{"compound": "gas-phase ion-pair formation e⁻ + CoCl2(SMe2) → CoCl(SMe2)⁺ + Cl⁻ + e⁻", "method": "PBE0-D3(BJ)//ωB97X-D3(BJ)", "remark": "not checked against measurements", "thermochemical threshold at 0 K [eV]": 7.31}
{"compound": "electron-attachment-induced cleavage of vapor-phase HNC into neutral CN and the atomic hydrogen anion", "system": "parent molecule: hydrogen isocyanide", "method": "B2GP-PLYP-D3(BJ)//ωB97X-D3(BJ)", "remark": "not checked against measurements", "thermochemical threshold at 0 K [eV]": 4.35}
{"compound": "gas-phase dissociative electron attachment e⁻ + MeCN → CN + CH3⁻", "system": "parent molecule: acetonitrile", "method": "B2GP-PLYP-D3(BJ)//ωB97X-D3(BJ)", "remark": "not checked against measurements", "thermochemical threshold at 0 K [eV]": 5.43}
{"compound": "electron-attachment-induced cleavage of vapor-phase GeH₃Br into neutral GeH₂Br and the atomic hydrogen anion", "method": "CCSD(T)//ωB97X-D3(BJ)", "remark": "not checked against measurements", "thermochemical threshold at 0 K [eV]": 2.80}